First-principles data

compound; space group; case; method; result; experimental value
In2Ga3P4Sb; R3m; -4.5% strain applied along the [11-20] axis; PBEsol; "E_strain 14.97 meV per atom; uniaxial stress (+ tensile, − compressive) -4.664 GPa"; -
LiO2Cl; P42/ncm; -; SevenNet-l3i5+D3(BJ) (machine-learned potential); formation energy per atom -0.8 eV per atom; -
hcp Co; -; -2.4% strain applied along the [1-100] axis; HSE06; "electronic density of states near the Fermi level (within about 0.2 eV) 0.532 states/eV per atom; spin polarisation in the vicinity of the Fermi level -63.67 %; largest local magnetic moment (spin contribution) 2.047 Bohr magnetons"; unstrained Co (P63/mmc): ordered moment 1.72 μB (for Co, 0 K, neutron diffraction)
Zr4Al; I4/mmm; -; PBEsol; volume per atom 21 Å³/atom; -
Ni2GeS4; Fd-3m; -1.5% isotropic strain within the (001) plane; vdW-DF3-opt1; volume per atom 16 Å³/atom; -
Fe2Mg2OTe3; P-4m2; 90-degree spiral spin configuration; HSE06; net magnetic moment μ 0.0 μB per atom; -
MgCd2HgS4; P3m1; -; LDA; volume per atom 24 Å³/atom; -
CuFeO2; P63/mmc; 90-degree spiral spin configuration; PBEsol; calculated bandgap energy 0.0 eV; CuFeO2 (delafossite, R-3m): band gap 1.5 eV (indirect, approximate)